Calculated properties

compound & symmetry & case & functional & remark & result & measured \\
\hline
KMnS2 & C2/c, no. 15 & start: r²SCAN & spin-polarised G0W0 from r²SCAN & - & margin from the conduction edge up to the lowest empty d level by G0W0 from r2SCAN 0.00 eV & - \\
Li24CuZn7P4 & P3m1 & - & r2SCAN meta-GGA & - & bulk modulus 40 GPa & - \\
HgZn3Te4 & I-42m & - & HSE06 hybrid DFT & - & calculated band gap 1.6 eV & - \\
Zn4Be6Ge3Si7N20 & Pm, no. 6 & - & an optimally tuned hybrid (PBE-based, with a spin-orbit correction) & - & calculated excess of the least direct gap over the band gap, by the optimally tuned hybrid 0.00 eV & - \\
Rh2GaAl & Fm-3m & - & r2SCAN meta-GGA & - & volume 13 Å³ per atom & - \\
CaNi2O4 & Fddd, no. 70 & (113) surface plane & r2SCAN meta-GGA & - & ionization potential 5.2 eV & - \\
Y4Ge3 & I-43d, no. 220 & - & r²SCAN+rVV10 & - & volume 24 Å³ per atom & - \\
CoTe3 & R-3, no. 148 & - & r2SCAN meta-GGA & - & bulk modulus 57 GPa & - \\
Y3AlO6 & R-3, no. 148 & - & r2SCAN meta-GGA & - & net magnetic moment 0.0 μB per atom & - \\
AuVO4 & C2/c, no. 15 & - & r2SCAN meta-GGA & - & calculated band gap 2.1 eV & - \\
In4Bi3Te & P4mm & - & r²SCAN+rVV10 & - & volume 31 Å³ per atom & - \\
LiCaGaN2 & P21/c, no. 14 & - & r²SCAN+rVV10 & - & density 4.14 g/cm³; cohesive energy 4.21 eV/atom & LiCaGaN2 (monoclinic): density 4.042 g/cm³ (173 K, calculated from X-ray cell) \\
SnGe4 & I41/a & - & r²SCAN+rVV10 & - & formation energy 0.0 eV per atom & - \\
HfTi4N6 & Cmcm, no. 63 & (013) surface plane & r2SCAN meta-GGA & - & surface energy 2.1 J/m² & - \\
Be4ScTe6 & P-3m1, no. 164 & (0001) surface plane & r2SCAN meta-GGA & - & work function 6.3 eV & - \\
GeSb4Se7 & P-3m1, no. 164 & - & HSE06 hybrid DFT & - & calculated least direct gap 0.26 eV; calculated band gap with spin-orbit coupling 0.14 eV & - \\
CsKPtTe2Se & P-1, no. 2 & - & HSE06 hybrid DFT & - & calculated band gap 1.6 eV & - \\
GaAl2Sb3 & Pmn21, no. 31 & - & r²SCAN+rVV10 & - & calculated band gap 1.3 eV & - \\
Mn3B & P42/n & - & r2SCAN meta-GGA & the magnetic order is undecided & largest atomic moment 2.90 μB; magnetisation 0.34 T; size of the spin polarisation at Fermi level 4 % & - \\
Ba3Nb2O7(O2) & Cm, no. 8 & - & HSE06 hybrid DFT & - & calculated least direct gap 5.78 eV; calculated band gap with spin-orbit coupling 5.69 eV & - \\
Al35N36H3 & P3m1 & - & r2SCAN meta-GGA & - & density 3.20 g/cm³; energy above competing phases 12 meV/atom; cohesive energy 5.67 eV/atom & - \\
TaNi5 & F-43m, no. 216 & - & r2SCAN meta-GGA & - & mean energy of a set of vacancies 1.68 eV & - \\
LiCrF6 & R-3 & - & r²SCAN+U & - & formation energy -2.6 eV per atom & - \\
Zr4ON3 & Pm-3m, no. 221 & - & r2SCAN meta-GGA & - & shear modulus 136 GPa; Young's modulus 345 GPa & - \\
ScRhO3 & Ibca, no. 73 & substitutional Mg on the Sc site (Mg_Sc) & derived from HSE06, and from the study of a defect (r²SCAN, against HSE06's band edges, with one trapped carrier's self-interaction removed) & - & distance of the dopant's acceptor level from the nearer band edge 0.44 eV & - \\
MnWSb7(BF4)7F36 & Cmm2, no. 35 & - & r²SCAN+rVV10 & the magnetic order is undecided & net magnetic moment 0.1 μB per atom & - \\
Bi2Pt2AuTe4 & C2/m, no. 12 & - & r²SCAN+D4 & - & volume 26 Å³ per atom & - \\
Rb2Cu2HfTe4 & P42/mcm & - & r2SCAN meta-GGA & - & electronic permittivity by r2SCAN 5.85 & - \\
Sc3MgCo4Si4 & Pm, no. 6 & - & r2SCAN meta-GGA & - & formation energy -0.7 eV per atom & - \\
ordered In0.5Al0.5S & P63mc, no. 186 & - & r²SCAN+rVV10 & - & formation energy -0.8 eV per atom & - \\
BaSrLaInO5 & Pnma, no. 62 & - & r2SCAN meta-GGA & - & density 6.12 g/cm³; energy above competing phases 42 meV/atom; cohesive energy 5.52 eV/atom & - \\
Zr7N8 & P-3m1, no. 164 & - & r2SCAN meta-GGA & - & formation energy -1.8 eV per atom & - \\